{"compound": "cubic Sc₂O₃", "space_group": "Ia3̄, #206", "system": "substitutional F impurity at the O site neighboring a substitutional N impurity at the O site, charge 0, atom: Sc with 1 N at 2.03 Å, 4 O at 2.03 to 2.21 Å and 1 F at 2.33 Å, 2.0 Å from the defect", "method": "PBEsol ΔSCF on r²SCAN geometries", "remark": "such values missed their lab check, which had only other elements", "core-level Sc 2p binding-energy shift (relative to the same site in the perfect crystal) [eV]": -0.52, "core-level Sc 2p binding-energy shift (relative to the mean over Sc's sites in the perfect crystal) [eV]": -0.54}
{"compound": "monoclinic HfO2", "space_group": "P21/c", "system": "Sc on Hf's site next to interstitial Cu, charge +2, atom: Sc with 7 O at 2.04 to 2.30 Å and 1 Cu at 2.55 Å, part of the defect", "method": "r²SCAN ΔSCF", "remark": "such values missed their lab check, which had only other elements", "core-level Sc 2p binding-energy shift (relative to Sc on Hf's site at charge -1) [eV]": 0.61, "initial-state part of the Sc 2p shift (relative to Sc on Hf's site at charge -1) [eV]": 0.64, "final-state (screening) part of the Sc 2p shift (relative to Sc on Hf's site at charge -1) [eV]": -0.03}